Formula; System; Theory; Remark; ΔE_B(O 1s, initial state) with respect to the pristine-film O average [eV]; Initial-state contribution to the O 1s binding energy shift, referenced to the same atom with no defect present [eV]
non-crystalline InGaZnO4; "O atom (bonded to 1 In, 1 Ga and 2 Zn; 3.72 Å from the defect) at an O vacancy holding one H (charge -1; as H on metal; the missing O was bonded to 1 In, 1 Ga and 2 Zn; nearest metals Zn at 1.9 Å, Zn at 2.1 Å, In at 2.7 Å, Ga at 2.7 Å and Zn at 3.1 Å)"; r2SCAN; "not checked against measurements; a learned potential made the glass; metals trap two of the electrons, and in HSE06 such forms are almost never as stable as charge +1; without the cell's charged background, about 0.2 eV higher per unit of positive charge; with the core hole its sign may differ"; 0.16; 0.15